Calculated properties

| crystal | symmetry | case | method | result |
|---|---|---|---|---|
| rhombohedral ordered SnSe0.5S1.5 | R-3m, rhombohedral | - | r2SCAN+rVV10 | computed Kane energy of the transition across the least direct gap 0.00 eV; computed height of the onset of absorption above the band gap 0.84 eV |
| rhombohedral Cd2SeI2 | R-3m, rhombohedral | - | r2SCAN+rVV10 | computed Kane energy of the transition across the least direct gap 0.14 eV; computed height of the onset of absorption above the band gap 0.39 eV |
| InGaTeO6 | P312 | gap: HSE06, wavelength: 1064, thickness: 500 | r²SCAN | computed Kane energy of the transition across the least direct gap 1.43 eV |
| tetragonal potassium thiogallate | I-42d, tetragonal | gap: HSE06, wavelength: 1064, thickness: 500 | PBE | computed Kane energy of the transition across the least direct gap 1.93 eV |
| rhombohedral ordered K0.5Na2.5As | R-3m, rhombohedral | - | r²SCAN | computed Kane energy of the transition across the least direct gap 8.36 eV |
| rhombohedral K3Au3BiSb | R3m, rhombohedral | - | r2SCAN+rVV10 | computed Kane energy of the transition across the least direct gap 4.89 eV; computed height of the onset of absorption above the band gap 0.02 eV |
| orthorhombic Na2AuSb | Cmcm, orthorhombic | - | r2SCAN+rVV10 | computed Kane energy of the transition across the least direct gap 0.82 eV; computed height of the onset of absorption above the band gap 0.38 eV |
| orthorhombic GeSeS | Pmmn, orthorhombic | - | r2SCAN+rVV10 | computed Kane energy of the transition across the least direct gap 0.42 eV; computed height of the onset of absorption above the band gap 0.83 eV |
| orthorhombic K2AgAs | Cmcm, orthorhombic | - | r2SCAN+rVV10 | computed Kane energy of the transition across the least direct gap 0.31 eV; computed height of the onset of absorption above the band gap 0.36 eV |
| tetragonal CaSnS2 | I41/amd, tetragonal | gap: own, wavelength: 589, thickness: 500 | r²SCAN | computed Kane energy of the transition across the least direct gap 3.31 eV |
| triclinic Na2Ba2UO2S4 | P-1, triclinic | - | r²SCAN | computed Kane energy of the transition across the least direct gap 0.00 eV |
| tetragonal calcium thiocyanate | P-421m, tetragonal | gap: HSE06, wavelength: 546, thickness: 500 | r²SCAN | computed Kane energy of the transition across the least direct gap 0.01 eV |
| orthorhombic Rb2Se3 | Cmc21, orthorhombic | - | r2SCAN+rVV10 | computed Kane energy of the transition across the least direct gap 0.23 eV |
| trigonal Ca2Ag2Sn2Te5 | P-3m1, trigonal | gap: HSE06, wavelength: 589, thickness: 500 | r2SCAN+rVV10 | computed Kane energy of the transition across the least direct gap 0.71 eV |
| triclinic SrGa2AsH2 | P1, triclinic | - | r²SCAN | computed Kane energy of the transition across the least direct gap 6.04 eV; computed height of the onset of absorption above the band gap 0.05 eV |
| Si3H | P-3m1 | - | r2SCAN+D3 | computed Kane energy of the transition across the least direct gap 0.05 eV |
| rhombohedral RbSnF3 | R3m, rhombohedral | - | r2SCAN+rVV10 | computed Kane energy of the transition across the least direct gap 3.65 eV |
| orthorhombic Cs2BeGeSe4 | Fddd, orthorhombic | gap: HSE06, wavelength: 345, thickness: 500 | r2SCAN+rVV10 | computed Kane energy of the transition across the least direct gap 0.01 eV |
| orthorhombic Sr2NbN3 | Cmc21, orthorhombic | - | r²SCAN | computed Kane energy of the transition across the least direct gap 0.05 eV |
| LiAgSn2Te3 | R3m | gap: HSE06, wavelength: 589, thickness: 500 | r²SCAN | computed Kane energy of the transition across the least direct gap 0.40 eV |
| GaAl2AsS3 | Cm | - | r2SCAN+rVV10 | computed Kane energy of the transition across the least direct gap 0.00 eV |
| beta-stannous pyrophosphate | - | - | r²SCAN | computed Kane energy of the transition across the least direct gap 0.00 eV |
| T2-MgAl2C2 | - | - | r²SCAN | computed Kane energy of the transition across the least direct gap 3.24 eV |
| orthorhombic BaGeTeS | Pmn21, orthorhombic | - | r²SCAN | computed Kane energy of the transition across the least direct gap 1.60 eV |
| orthorhombic NaCuHfSe3 | Cmcm, orthorhombic | - | r2SCAN+rVV10 | computed Kane energy of the transition across the least direct gap 0.40 eV |
| triclinic Li2Br3O2(ClO2) | P1, triclinic | gap: HSE06, wavelength: 589, thickness: 500 | r2SCAN+rVV10 | computed Kane energy of the transition across the least direct gap 0.01 eV |
| orthorhombic InS | Pnnm | - | r2SCAN+rVV10 | computed Kane energy of the transition across the least direct gap 4.13 eV; computed height of the onset of absorption above the band gap 0.60 eV |
| rhombohedral MgBe2Ta2N4 | R-3m, rhombohedral | - | r2SCAN+rVV10 | computed Kane energy of the transition across the least direct gap 0.95 eV |
| orthorhombic germanium telluride | Cmc21, orthorhombic | - | r2SCAN+rVV10 | computed Kane energy of the transition across the least direct gap 2.61 eV |
| tetragonal zinc antimonite | P42/mbc, tetragonal | - | r²SCAN | computed Kane energy of the transition across the least direct gap 0.05 eV |
| monoclinic Ca4SbBr5 | C2/m, monoclinic | - | r2SCAN+rVV10 | computed Kane energy of the transition across the least direct gap 1.07 eV |
| CsPdTlAs2 | Cmcm | gap: HSE06, wavelength: 589, thickness: 500 | r2SCAN+rVV10 | computed Kane energy of the transition across the least direct gap 1.20 eV |